Calculated properties

formula; space group; system; theory; remark; result
clean InAs(111)B-2×2; -; reaction PH3(g) → PH2* + H* (dissociative adsorption) at two atoms of one trimer (bare As and bare As), 1.92 nm² cell; r2SCAN+rVV10; -; "P-As distance at the transition state (a bond that the reaction forms) 2.76 Å; H-As distance at the transition state (a bond that the reaction forms) 1.54 Å; P-H distance at the transition state (a bond that the reaction breaks) 2.36 Å; lower bound on the transition state's imaginary frequency 514 cm-1"
a-Ga₂O₃; -; "O atom (neighbours Ga at 1.89 Å (which has 4 O), Ga at 1.91 Å (4 O), Ga at 2.01 Å (5 O); 1.68 Å from the defect) at an O vacancy (charge +2; the missing O was bonded to 3 Ga; nearest metals Ga at 1.6 Å, Ga at 2.0 Å, Ga at 2.1 Å, Ga at 3.6 Å and Ga at 3.6 Å)"; DFT (r2SCAN); "not checked against measurements; a learned potential made the glass; includes a lasting rearrangement of the glass; without the cell's charged background, about 0.2 eV higher per unit of positive charge; with the core hole its sign may differ"; "initial-state O 1s binding-energy shift (relative to its element's mean in the defect-free film) 0.22 eV; initial-state O 1s binding-energy shift (relative to the same atom without the defect) 0.78 eV"
carbon; Fd3̄m; substitutional mercury atom, charge 0, S = 1, approximately C2v symmetry; hybrid DFT (HSE06); -; "net spin on all the C atoms 1.72 electrons; net spin on all the Hg atoms 0.28 electrons"
AlI₃(ads) on (Al,Ir)-terminated IrAl(110) with preadsorbed Al (3.9 nm⁻²); -; periodic surface cell of 1.02 square nanometres; rev-vdW-DF2; it may split as it lands; "net Bader charge on the adsorbate -1.17 e; work function change on adsorption 0.58 eV; highest harmonic wavenumber of the adsorbate 360 cm-1"
amorphous In-Ga oxide (In:Ga = 1:2); -; O atom (bonded to 1 In and 2 Ga at 1.79 to 2.11 Å), defect-free, quenched sample 7; HSE06 on r2SCAN geometries; "such values missed their lab check; a learned potential made the glass"; quadrupole coupling C_Q of ¹⁷O 5.71 MHz
attack of HF₂⁻, accompanied by NH₄⁺, that cleaves the Si–N bond of Si(CH₂SiH₃)(OH)₂-NHSiH₃ (a molecular model of SiCN) in water; -; 1 M pre-complexed etchant, +3 explicit H2O, associative route; r2SCAN-D4/SMD//B3LYP-D4; "this method missed its lab check; ωB97M-V's Si-N barriers are far below those from measured etch rates"; "Gibbs energy barrier at 25 °C (largest rise from the reactants or any minimum reached first) 51.7 kJ/mol; log10 of the Eyring rate per bond in s⁻¹ (25 °C, 1 mol/L of preassociated etchant) 3.7"
Co; Fm-3m; S trapped at a vacancy, ferromagnetic, S next to 12 Co, including the vacancy's formation, S taken from S2 gas; RPBE; "not checked against measurements; it has a very soft mode at the vacancy, so its vibrations are rough"; solution energy (with zero-point energy) 0.44 eV
aqueous deprotonation reaction [Au(C₆H₅N₃)(H₂O)]⁺ → [Au(C₆H₄N₃)(H₂O)] + H⁺; -; ligand, in any protonation state: benzotriazole; r2SCAN-D4/SMD//B3LYP-D4 with no outer waters and a literature proton hydration energy; "the same calculation in ωB97M-V/SMD missed its lab check; the method's mean absolute error on like measurements is 4.0 log units"; pKa at 25 °C 3.3
zinc-blende boron nitride; -; complex formed by a silicon-for-boron substitution and a carbon-for-nitrogen substitution, lowest formation energy configuration for each q; hybrid DFT (HSE06); not checked against measurements; "change in formation energy at a hydrostatic volume change of -1.5% (charge 0) 324 meV; change in formation energy at a hydrostatic volume change of +1.5% (charge 0) -315 meV; change in formation energy at -2% biaxial strain in the (001) plane in the most favourable orientation (charge 0) 676 meV; change in formation energy at +2% biaxial strain in the (001) plane in the most favourable orientation (charge 0) -652 meV; change in formation energy at -1% strain under uniaxial stress along [110] in the most favourable orientation (charge 0) 167 meV; change in formation energy at +1% strain under uniaxial stress along [110] in the most favourable orientation (charge 0) -168 meV"
H* on Al/Co-terminated CoAl(110) with 6.6 CO* per nm²; -; periodic surface cell of 0.91 square nanometres; rev-vdW-DF2; this method missed its lab check on clean surfaces; "formation energy (against H2(g)) -0.36 eV; change in adsorption energy from the clean surface (positive if weaker) 0.38 eV"
cyclo[C(CH)CHCHCHCH] adsorbed on Ir(100); -; -; rev-vdW-DF2; -; "net Bader charge on the adsorbate -0.38 e; work function change on adsorption (one adsorbate per 1.19 nm²) -0.93 eV; highest harmonic wavenumber of the adsorbate 3057 cm-1"
Si₃Ge (space group P-4m2) in which Al replaces 0.521% of the Si atoms (1.9×10²⁰ cm⁻³); -; chemically ordered alloy, neutral supercell dopants, site coordinated by 2 Si + 2 Ge, host r2SCAN lattice constants, mm2 site symmetry, SOC neglected; TASK on r2SCAN geometries; "not checked against measurements; another form is close in energy, and other methods may prefer it"; "shift of the valence band edge on doping (aligned at the host's cores) 0.045 eV; spectral weight kept by the valence band edge 94 %; share of the valence band edge on Al 1.0 %; shift of the conduction band edge on doping (aligned at the host's cores) 0.014 eV; spectral weight kept by the conduction band edge 100 %; share of the conduction band edge on Al 0.2 %"
clean (101̄0) surface of GaN; -; "C atom (in C8H13Pt; bonded to 3 H and Pt; one of 2 alike) of reacted Pt(MeCp)Me3 (split into C8H13Pt (on Ga and N) and CH3 (on Ga)), θ = 1.01 nm⁻²"; HSE06 ΔSCF on r2SCAN+rVV10 geometries; "its lab check passed, but had no case like this; other products may be lower"; core-level C 1s binding energy (from the vacuum level of the adsorbate-free surface, calibrated to one measured line) 288.87 eV
amorphous In-Ga mixed oxide with a molar In-to-Ga ratio of 1:1; -; O atom (bonded to 2 In and 1 Ga at 1.85 to 2.22 Å), defect-free, melt-quenched sample 8; HSE06 on r2SCAN geometries; "such values missed their lab check; a learned potential made the glass"; quadrupole coupling C_Q of ¹⁷O 4.72 MHz
amorphous Ga-Zn oxide (Ga:Zn = 1:1); -; "O atom (of a hydroxyl; neighbours Ga at 1.89 Å (which has 4 O), Zn at 2.01 Å (4 O), Zn at 2.25 Å (4 O); H at 1.011 Å; 1.01 Å from the defect) at interstitial H (charge +1; as a hydroxyl; nearest metals Ga at 2.3 Å, Zn at 2.4 Å, Zn at 2.5 Å, Ga at 2.7 Å and Ga at 2.8 Å)"; HSE06 on r2SCAN geometries; "such values missed their lab check; a learned potential made the glass; the sign means little, as η is near 1"; "quadrupole coupling C_Q of ¹⁷O 4.44 MHz; field-gradient asymmetry η 0.72"
sphalerite (zinc monosulfide); -; interstitial helium (Heᵢ) diffusion, path: the lowest for long-range travel, charge 0; DFT (r2SCAN); not checked against measurements; "migration barrier at a hydrostatic volume change of -1.5% 0.729 eV; migration barrier at a hydrostatic volume change of +1.5% 0.692 eV; migration barrier at -2% biaxial strain in the (001) plane in the most favourable orientation 0.722 eV; migration barrier at +2% biaxial strain in the (001) plane in the most favourable orientation 0.683 eV; migration barrier at -1% strain under uniaxial stress along [110] in the most favourable orientation 0.699 eV; migration barrier at +1% strain under uniaxial stress along [110] in the most favourable orientation 0.689 eV"
ordered Hf₀.₅Zr₀.₅O₂; Pc; complex formed by a silicon-for-hafnium substitution and an aluminum-for-hafnium substitution, polar orthorhombic phase, Hf and Zr in alternate (001) planes, charge 0, spin 1/2, about C1 symmetry, nucleus: Hf with 7 O at 2.05 to 2.37 Å, 3.6 Å from the atom with the most spin; hybrid DFT (HSE06); a lower, rearranged state exists; "net spin on the atom (in its Voronoi cell) 0.001 electrons; net d spin on the atom (in its PAW sphere) 0.001 electrons"
hydroxylated monoclinic HfO2(-111), with 2.3 terminal OH and 2.3 bridging OH per nm²; -; "band of the rock of CH2 bonded to C and Si (mixed with the rock of CH2 bonded to two C; the lower in wavenumber of 2 such; one mode per cell) at the reacting site after the step O-H* + Si(nPr)Cl3 → O-Si(nPr)Cl2* + HCl, 1.3 nm² cell"; DFT-PBEsol; "such values missed their lab check in r2SCAN+rVV10; the product may have lower forms"; harmonic wavenumber 680 cm-1
fluorinated wurtzite ZnO(0001) with 5.6 bridging F per nm²; -; etch step *ZnF + *O + HF(g) + HF(g) → *ZnF-F + *O-H + HF(g), where F is shared with Zn and Zn (HF splitting its H-F bond over ZnF and O, with a second HF as the proton's relay), site with four O–Zn bonds (1.95, 2.01, 2.04, 2.05 Å) on one O in the starting structure, 1.08 nm² per cell; HSE06-D3(BJ)//r2SCAN+rVV10; the polar slab has an unscreened field; "calculated gap of the thin slab with its surface states (before the step) 2.91 eV; highest occupied level of the slab (before the step, relative to vacuum) -7.64 eV; lowest unoccupied level of the slab (before the step, relative to vacuum) -4.73 eV; calculated gap of the thin slab with its surface states (after the step, with any gaseous product gone) 2.95 eV; highest occupied level of the slab (after the step, with any gaseous product gone, relative to vacuum) -7.80 eV; lowest unoccupied level of the slab (after the step, with any gaseous product gone, relative to vacuum) -4.85 eV"
Na₂Si₂O₅ (amorphous); -; one H2O molecule, guest in the most stable position of one cell, its centre 1.42 Å from the nearest atom of the empty glass, nearest guest–host pair H–O at 1.56 Å; r2SCAN on r2SCAN+rVV10 geometries; "not checked against measurements; a learned potential made the glass; bonds of the glass change; for the intact gas, which may also react with the glass"; solution energy (from the free gas, negative if bound) -1.21 eV
transition state of the gas-phase ligand exchange WH2Cp2 + BCl3 → WHCp2Cl + BHCl2; -; singlet pathway; ωB97X-D3(BJ); -; "magnitude of the imaginary frequency 276 cm-1; total Hirshfeld charge on the first reactant's atoms 0.51 e"
amorphous Ga-Zn mixed oxide with a molar Ga-to-Zn ratio of 2:1; -; "O atom (bonded to 2 Ga and 2 Zn; to 1 Ga and 2 Zn without the defect; 3.81 Å from the defect) at an O vacancy (charge 0; the missing O was bonded to 2 Ga and 2 Zn; nearest metals Zn at 2.1 Å, Ga at 2.2 Å, Ga at 2.2 Å, Zn at 2.3 Å and Ga at 3.5 Å)"; LAK on r2SCAN geometries; "such values missed their lab check; a learned potential made the glass"; quadrupole coupling C_Q of ¹⁷O -2.91 MHz
Ta₄N₅; I4/m; iridium interstitial defect; PBEsol on r2SCAN geometries; not checked against measurements; solution energy (against bulk Ir) 4.33 eV
(100)-oriented Si₀.₅Ge₀.₅ in the 2×1 dimer reconstruction with one chemisorbed Cl at every dimer atom; -; "C atom (bonded to H, N and C; one of 2 alike) of intact adsorbed pyridine, θ = 0.82 nm⁻²"; r2SCAN ΔSCF on r2SCAN+rVV10 geometries; "not checked against measurements; one random arrangement of the alloy; a bond of the surface opens; less sure, as electrons probably drifted into a level that the hole pulls down"; "core-level C 1s binding-energy shift (relative to C bonded to H, N and C in gaseous pyridine) 0.48 eV; final-state (screening) part of the C 1s shift (relative to C bonded to H, N and C in gaseous pyridine) -2.23 eV"